- In₃S₂ in R-3m: rev-vdW-DF2 calculated band-gap energy 0.0 eV
- calcium selenide in F-43m: GW (G0W0@r2SCAN) calculated band-gap energy 4.7 eV; vs experimental value: CaSe (NaCl type, Fm-3m): band gap = 3.85 eV (single crystal, 2 K, indirect, X conduction band to Γ valence band)
- Sc₄Ir₂Cu in R-3m: BEEF-vdW calculated band-gap energy 0.0 eV
- HfNbTa₂C₄ in P2/m: HSEsol+SOC calculated band-gap energy 0.0 eV